{"compound": "δ′-Ti2N", "system": "+2% biaxial strain in the (001) plane, other dimensions held", "method": "GFN1-xTB (tight binding)", "lowest optical-branch frequency at the BZ center (negative for an imaginary mode) [1/cm]": 173.6}
{"compound": "rhombohedral ordered Cs1.5Li1.5P", "space_group": "R-3m, no. 166", "system": "on the lattice of Cs3Li3As2", "method": "MACE-MPA-0 (machine-learned potential)", "lowest optical-branch frequency at the BZ center (negative for an imaginary mode) [1/cm]": 24.70}
{"compound": "cubic ZnCdPdSc", "space_group": "F-43m, no. 216", "method": "HSE06", "lowest optical-branch frequency at the BZ center (negative for an imaginary mode) [1/cm]": 78.38}
{"compound": "triclinic In2MgSeS3", "space_group": "P1, no. 1", "system": "+1.2% uniaxial strain along [100]", "method": "r2SCAN", "lowest optical-branch frequency at the BZ center (negative for an imaginary mode) [1/cm]": 78.28, "mean electronic dielectric constant ε∞": 5.077, "long-wavelength refractive index n∞ averaged over polarisation directions": 2.253}
{"compound": "monoclinic AgCu3Ba2O4", "space_group": "C2/m, no. 12", "system": "at 1.5 GPa", "method": "HSE06", "lowest optical-branch frequency at the BZ center (negative for an imaginary mode) [1/cm]": 40.17}
{"compound": "tetragonal ordered Ga0.75Al0.25N", "space_group": "I-42m, no. 121", "method": "PBEsol", "lowest optical-branch frequency at the BZ center (negative for an imaginary mode) [1/cm]": 201.6, "direction-averaged lattice contribution to the thermal conductivity at 300 K [W/(m K)]": 109.9, "lattice thermal conductivity κ⊥ (normal to c) at 300 K [W/(m K)]": 111.1, "phonon thermal conductivity along the c-axis at 300 K [W/(m K)]": 107.6, "lattice thermal conductivity (κxx + κyy + κzz)/3 at 300 K with one isotope per element [W/(m K)]": 119.9}
{"compound": "orthorhombic Bi4YLa3", "space_group": "Cmmm, no. 65", "system": "+4.5% shear strain between [100] and [001]", "method": "PBEsol", "lowest optical-branch frequency at the BZ center (negative for an imaginary mode) [1/cm]": 44.18}
{"compound": "rhombohedral ordered CdS0.2Se0.6Te0.2", "space_group": "R3m, no. 160", "method": "PBEsol", "lowest optical-branch frequency at the BZ center (negative for an imaginary mode) [1/cm]": 21.74}